First-principles data

1. gas-phase reaction HfCl3(dmp) → HfCl3 + dmp, dmp: 3-dimethylaminopropyl: ωB97M(2)//PBE0-D3(BJ) (remark: not checked against measurements) bond dissociation energy at 298 K (as an enthalpy) 408.9 kJ mol⁻¹
2. gas-phase reaction AlMe2Cl(NMe3) → AlMe2Cl + NMe3: PBE0-D3(BJ) (remark: this method missed its lab check) bond dissociation energy at 298 K (as an enthalpy) 131.4 kJ mol⁻¹, ΔS(298 K, 1 bar) for the reaction 178 J/(mol K)
3. the gas-phase reaction MoEtCl5 → MoCl5 + Et: PBE0-D3(BJ) bond dissociation energy at 298 K (as an enthalpy) 43.0 kJ mol⁻¹, ΔS(298 K, 1 bar) for the reaction 189 J/(mol K)
4. the gas-phase reaction SnMe3(Me-amd) → SnMe3 + Me-amd, Me-amd: N,N'-dimethylacetamidinato: PBE0-D3(BJ) (remark: not checked against measurements) bond dissociation energy at 298 K (as an enthalpy) 291.0 kJ mol⁻¹, ΔS(298 K, 1 bar) for the reaction 187 J/(mol K)
5. gas-phase reaction Se(OiPr)2 → Se(OiPr) + OiPr: ωB97M(2)//PBE0-D3(BJ) (remark: not checked against measurements) bond dissociation energy at 298 K (as an enthalpy) 255.1 kJ mol⁻¹
6. the gas-phase reaction Ti(OH) → Ti + OH: ωB97M(2)//PBE0-D3(BJ) (remark: not checked against measurements; a ground state's spin is unsure) bond dissociation energy at 298 K (as an enthalpy) 429.3 kJ mol⁻¹
7. gas-phase reaction Zr(NMe2)3(hfac) → Zr(NMe2)3 + hfac, hfac: hexafluoroacetylacetonato: ωB97M-V//PBE0-D3(BJ) (remark: not checked against measurements) bond dissociation energy at 298 K (as an enthalpy) 535.6 kJ mol⁻¹, Gibbs free energy of reaction at 298 K and 1 bar 472 kJ mol⁻¹, Gibbs free energy of reaction at 500 K and 1 bar 426 kJ mol⁻¹, Gibbs free energy of reaction at 700 K and 1 bar 381 kJ mol⁻¹
8. the gas-phase reaction SeH(tBu) → SeH + tBu: ωB97M(2)//PBE0-D3(BJ) bond dissociation energy at 298 K (as an enthalpy) 260.6 kJ mol⁻¹
9. gas-phase reaction In(NMe2)(OiPr)2 → In(OiPr)2 + NMe2: r2SCAN-D4//PBE0-D3(BJ) (remark: not checked against measurements) bond dissociation energy at 298 K (as an enthalpy) 187.8 kJ mol⁻¹
10. gas-phase reaction FeCpCl(CO)2 → FeCl(CO)2 + Cp: r2SCAN-D4//PBE0-D3(BJ) (remark: not checked against measurements; a ground state's spin is unsure) bond dissociation energy at 298 K (as an enthalpy) 301.9 kJ mol⁻¹
11. gas-phase reaction Cu(hfac)(C2H4) → Cu(hfac) + C2H4, hfac: hexafluoroacetylacetonato: PBE0-D3(BJ) (remark: this method missed its lab check) bond dissociation energy at 298 K (as an enthalpy) 167.3 kJ mol⁻¹, ΔS(298 K, 1 bar) for the reaction 162 J/(mol K)
12. the gas-phase reaction MgF2 → MgF + F: r2SCAN-D4//PBE0-D3(BJ) (remark: not checked against measurements) bond dissociation energy at 298 K (as an enthalpy) 566.7 kJ mol⁻¹
13. the gas-phase reaction Sn(guan)2 → Sn(guan) + guan, guan: N,N'-diisopropyl-2-dimethylamidoguanidinato: PBE0-D3(BJ) (remark: not checked against measurements) bond dissociation energy at 298 K (as an enthalpy) 283.8 kJ mol⁻¹, ΔS(298 K, 1 bar) for the reaction 239 J/(mol K)
14. gas-phase reaction SiF3(NEtMe) → SiF3 + NEtMe: ωB97M(2)//PBE0-D3(BJ) (remark: not checked against measurements) bond dissociation energy at 298 K (as an enthalpy) 443.4 kJ mol⁻¹
15. gas-phase reaction MoO2(tBu-amd)2 → MoO2(tBu-amd) + tBu-amd, tBu-amd: N,N'-di-tert-butylacetamidinato: PBE0-D3(BJ) (remark: not checked against measurements) bond dissociation energy at 298 K (as an enthalpy) 229.4 kJ mol⁻¹, ΔS(298 K, 1 bar) for the reaction 255 J/(mol K)
16. gas-phase reaction BMe2(CH2SiMe3) → BMe2 + CH2SiMe3: CCSD(T)//PBE0-D3(BJ) (remark: not checked against measurements) bond dissociation energy at 298 K (as an enthalpy) 438.5 kJ mol⁻¹
17. the gas-phase reaction Ge(CH2Ph)Cl3 → GeCl3 + CH2Ph: ωB97M-V//PBE0-D3(BJ) in PySCF bond dissociation energy at 298 K (as an enthalpy) 283.3 kJ mol⁻¹
18. gas-phase reaction Zn(SH)2 → Zn(SH) + SH: PBE0-D3(BJ) (remark: not checked against measurements) bond dissociation energy at 298 K (as an enthalpy) 343.6 kJ mol⁻¹, ΔS(298 K, 1 bar) for the reaction 145 J/(mol K)
19. gas-phase reaction WCl5(NHMe) → WCl5 + NHMe: r2SCAN-D4//PBE0-D3(BJ) (remark: not checked against measurements; spin-orbit coupling is treated only roughly) bond dissociation energy at 298 K (as an enthalpy) 221.5 kJ mol⁻¹
20. gas-phase reaction AsPh3 → AsPh2 + Ph: ωB97M(2)//PBE0-D3(BJ) (remark: not checked against measurements) bond dissociation energy at 298 K (as an enthalpy) 320.1 kJ mol⁻¹
21. gas-phase reaction Hf(iBu)4 → Hf(iBu)3 + iBu: PBE0-D3(BJ) (remark: not checked against measurements) bond dissociation energy at 298 K (as an enthalpy) 315.1 kJ mol⁻¹, ΔS(298 K, 1 bar) for the reaction 206 J/(mol K)
22. gas-phase reaction Rh(CO)3(NO) → Rh(CO)3 + NO: CCSD(T)//PBE0-D3(BJ) (remark: not checked against measurements) bond dissociation energy at 298 K (as an enthalpy) 164.1 kJ mol⁻¹
23. gas-phase reaction ZnCl(acac) → Zn(acac) + Cl, acac: acetylacetonato: CCSD(T)//PBE0-D3(BJ) bond dissociation energy at 298 K (as an enthalpy) 447.4 kJ mol⁻¹
24. gas-phase reaction PMe2(SiH3) → PMe2 + SiH3: ωB97M-V//PBE0-D3(BJ) bond dissociation energy at 298 K (as an enthalpy) 290.0 kJ mol⁻¹, Gibbs free energy of reaction at 298 K and 1 bar 242 kJ mol⁻¹, Gibbs free energy of reaction at 500 K and 1 bar 209 kJ mol⁻¹, Gibbs free energy of reaction at 700 K and 1 bar 178 kJ mol⁻¹
25. gas-phase reaction GaMe2(NMe2) → GaMe(NMe2) + Me: CCSD(T)//PBE0-D3(BJ) (remark: not checked against measurements) bond dissociation energy at 298 K (as an enthalpy) 324.0 kJ mol⁻¹
26. gas-phase reaction Ni(CO)3(thf) → Ni(CO)2(thf) + CO, thf: tetrahydrofuran: r2SCAN-D4//PBE0-D3(BJ) (remark: this method missed its lab check) bond dissociation energy at 298 K (as an enthalpy) 130.5 kJ mol⁻¹
27. gas-phase reaction ZrMe(OMe)3 → Zr(OMe)3 + Me: r2SCAN-D4//PBE0-D3(BJ) (remark: not checked against measurements) bond dissociation energy at 298 K (as an enthalpy) 276.3 kJ mol⁻¹
28. gas-phase reaction Hf(NMe2)3(OH) → Hf(NMe2)2(OH) + NMe2: CCSD(T)//PBE0-D3(BJ) (remark: not checked against measurements) bond dissociation energy at 298 K (as an enthalpy) 392.9 kJ mol⁻¹
29. gas-phase reaction ZrMeCl3 → ZrCl3 + Me: r2SCAN-D4//PBE0-D3(BJ) (remark: not checked against measurements) bond dissociation energy at 298 K (as an enthalpy) 279.6 kJ mol⁻¹
30. the gas-phase reaction MoCl4(thf)2 → MoCl4(thf) + THF, thf: tetrahydrofuran: ωB97M-V//PBE0-D3(BJ) (remark: this method missed its lab check) bond dissociation energy at 298 K (as an enthalpy) 75.4 kJ mol⁻¹, Gibbs free energy of reaction at 298 K and 1 bar 13 kJ mol⁻¹, Gibbs free energy of reaction at 500 K and 1 bar -29 kJ mol⁻¹, Gibbs free energy of reaction at 700 K and 1 bar -70 kJ mol⁻¹
31. the gas-phase reaction SnMe3(OSiH3) → SnMe2(OSiH3) + Me: CCSD(T)//PBE0-D3(BJ) bond dissociation energy at 298 K (as an enthalpy) 293.0 kJ mol⁻¹
32. gas-phase reaction In(NEtMe) → In + NEtMe: ωB97M-V//PBE0-D3(BJ) (remark: not checked against measurements; spin-orbit coupling is treated only roughly) bond dissociation energy at 298 K (as an enthalpy) 237.9 kJ mol⁻¹, Gibbs free energy of reaction at 298 K and 1 bar 199 kJ mol⁻¹, Gibbs free energy of reaction at 500 K and 1 bar 173 kJ mol⁻¹, Gibbs free energy of reaction at 700 K and 1 bar 147 kJ mol⁻¹